{"formula": "H interstitial close to the Ge(001)/HfO2 interface", "case": "0.4 Å into the Ge from interface 2, the lower (001) face of Ge against HfO2, bonded to 1 O at charge +1, bonded to 1 O at charge -1", "xc": "DFT-HSE06", "remark": "one site in one model; one charge is only metastable; includes a wider rearrangement of the stack; the H stays a proton, with its electrons on the stack's own atoms; its depth differs with its charge; this method missed its lab check", "transition level above valence band of Ge (+1/-1) [eV]": 1.00, "transition level below conduction band of Ge (+1/-1) [eV]": -0.34, "transition level above valence band of amorphous HfO2 (+1/-1) [eV]": 2.80, "transition level below conduction band of amorphous HfO2 (+1/-1) [eV]": 2.76}
{"formula": "H interstitial close to the Ge(001)/SiO2 interface", "case": "within amorphous SiO2, 0.4 Å off interface 2, attached to 1 O in charge state q = +1, to 1 O in charge state q = -1", "xc": "TASK", "remark": "one site in one model; one charge is only metastable; includes a wider rearrangement of the stack; its rebonding leaves an atom further out short of a bond; the H stays a proton, with its electrons on the stack's own atoms; its depth differs with its charge; the same calculation in HSE06 missed its lab check", "transition level above valence band of Ge (0/-1) [eV]": -0.08}
{"formula": "a Ge dangling bond (backed by three O) near the interface of GeO2 on Ge(110)", "case": "2.0 Å into the amorphous GeO2 from interface 2", "xc": "HISS", "remark": "one site in one model; the same calculation in HSE06 missed its lab check", "transition level above valence band of Ge (+1/0) [eV]": 0.01, "transition level above valence band of Ge (0/-1) [eV]": 0.83}
{"formula": "interstitial H near the interface of Al2O3 on Ge(001)", "case": "2.2 Å into the amorphous Al2O3 from interface 2, the lower (001) face of Ge against Al2O3, bonded to 1 O at charge +1, bonded to 1 O at charge -1", "xc": "HISS", "remark": "one site in one model; a metastable level in HSE06; the H stays a proton, with its electrons on the stack's own atoms; the same calculation in HSE06 missed its lab check", "transition level above valence band of Ge (0/-1) [eV]": 0.39}